DFT results

When a sheet of 1T-HfSe2 [P-3m1] (1 layer) is calculated with optB88-vdW, the hole effective mass (harmonic mean over directions) is 0.185 m₀.

When a sheet of copper monoiodide (CuI) [P3m1] (2-layer slab) is calculated with PBE+D3(BJ), the hole effective mass (harmonic mean over directions) is 0.520 m₀.

When SiGe3N4O2 [P1] is calculated with DFT-PBEsol (remark: doubtful), the hole effective mass (harmonic mean over directions) is 2.507 m₀.

We ran DFT-r2SCAN on Hg2Zn3S4Se [R3m] and found that its hole effective mass (harmonic mean over directions) is 0.320 m₀.

We ran DFT (LDA) on a sheet of boron nitride (BN) [Fmm2] (5-layer slab) and found that its hole effective mass (harmonic mean over directions) is 0.907 m₀.

We ran DFT-PBE on NaLiCu2O4 [P-1] (remark: doubtful) and found that its hole effective mass (harmonic mean over directions) is 3.041 m₀.

When Sb4S3Se3 [P2/m] is calculated with r2SCAN+D3(BJ), the hole effective mass (harmonic mean over directions) is 0.448 m₀.

When hafnium zirconate (HfZrO4) [P21/c] is calculated with DFT-PBEsol, the hole effective mass (harmonic mean over directions) is 1.949 m₀.

When NaLiTa2O6 [Cmmm] is calculated with r2SCAN+rVV10, the hole effective mass (harmonic mean over directions) is 1.647 m₀.

We ran PBE+D3(BJ) on Sb4Se3SI4 [Pm] and found that its hole effective mass (harmonic mean over directions) is 1.001 m₀ and its ΔE_mix vs. Pnma SbSeI and Pnma SbSI is 1.877 meV per atom.

We ran PBE+D3(BJ) on a sheet of In2TeSe [Cm] (2-layer slab) and found that its hole effective mass (harmonic mean over directions) is 1.927 m₀.

When MgCdZn6O8 [Pm] is calculated with DFT-r2SCAN, the hole effective mass (harmonic mean over directions) is 0.722 m₀ and the ΔE_mix vs. Pm MgZn3O4 and Pm CdZn3O4 is 5.312 meV per atom.

We ran DFT-PBEsol on Al4AsP3 [P-43m] and found that its hole effective mass (harmonic mean over directions) is 0.325 m₀, its G_VRH is 44.12 GPa, its Young's modulus (Voigt–Reuss–Hill average) is 112.5 GPa, its maximum zone-centre phonon frequency ω_max of the modelled cell is 423.2 cm-1, its ΔE_mix vs. F-43m AlP and F-43m AlAs is 5.259 meV per atom and its VRH Poisson's ratio is 0.275.

When In2GaP3 [Cm] is calculated with DFT (LDA), the hole effective mass (harmonic mean over directions) is 0.140 m₀.

We ran WC on a sheet of W2MoTe3SSe2 and found that its hole effective mass (harmonic mean over directions) is 0.523 m₀.

When PbSrSn2O6 [P4/mmm] is calculated with DFT-r2SCAN (remark: doubtful), the hole effective mass (harmonic mean over directions) is 1.335 m₀.

When AgCdAsS3 [Cc] is calculated with DFT-r2SCAN, the hole effective mass (harmonic mean over directions) is 1.130 m₀.

We ran revPBE on Al3GaSb3As [R3m] and found that its hole effective mass (harmonic mean over directions) is 0.119 m₀ and its ΔE_mix vs. P-43m Al3GaSb4 and P-43m Al3GaAs4 is 22.08 meV per atom.

We ran DFT-PBE on LaYAg2W4O16 [C2] (remark: doubtful) and found that its hole effective mass (harmonic mean over directions) is 3.171 m₀.

When Ba2HfZrS6 [P21/c] is calculated with rev-vdW-DF2 (remark: doubtful), the hole effective mass (harmonic mean over directions) is 0.378 m₀.

We ran AM05 on HgInGaTe4 [I-4] and found that its hole effective mass (harmonic mean over directions) is 0.147 m₀.

We ran r2SCAN+D3(BJ) on a sheet of BiSbSe2Te [R3m] (thickness 1 layer) and found that its hole effective mass (harmonic mean over directions) is 0.485 m₀.

When Cs4Br3Cl [Im-3m] is calculated with DFT-PBEsol, the hole effective mass (harmonic mean over directions) is 1.031 m₀, the G_VRH is 9.74 GPa, the Young's modulus (Voigt–Reuss–Hill average) is 24.38 GPa, the maximum zone-centre phonon frequency ω_max of the modelled cell is 86.81 cm-1, the ΔE_mix vs. Pm-3m CsCl and Pm-3m CsBr is 5.494 meV per atom and the VRH Poisson's ratio is 0.252.

We ran r2SCAN+rVV10 on InGaSSe [P-3m1] and found that its hole effective mass (harmonic mean over directions) is 0.281 m₀.

We ran DFT-PBEsol on Y7InO12 [Pm] and found that its hole effective mass (harmonic mean over directions) is 1.173 m₀.

When cubic rubidium calcium trichloride is calculated with RPBE (remark: doubtful), the hole effective mass (harmonic mean over directions) is 1.652 m₀.

We ran DFT (LDA) on Al3As2P [I-4m2] and found that its hole effective mass (harmonic mean over directions) is 0.292 m₀ and its maximum zone-centre phonon frequency ω_max of the modelled cell is 433.8 cm-1.

When BiSbSe2S [R3m] is calculated with DFT (LDA), the hole effective mass (harmonic mean over directions) is 0.644 m₀.

We ran PBEsol+U on AgBiMo2O8 [I-4] (remark: doubtful) and found that its hole effective mass (harmonic mean over directions) is 7.180 m₀.

We ran rVV10 on MoSeTe [Pnma] and found that its hole effective mass (harmonic mean over directions) is 1.287 m₀.

We ran DFT-PBEsol on MgZn3Si4O12 [C2] and found that its hole effective mass (harmonic mean over directions) is 1.866 m₀ and its ΔE_mix vs. Ibam ZnSiO3 and Ibam MgSiO3 is -2.185 meV per atom.

We ran r2SCAN+D3(BJ) on W2MoS3Se3 [Cm] and found that its hole effective mass (harmonic mean over directions) is 0.767 m₀.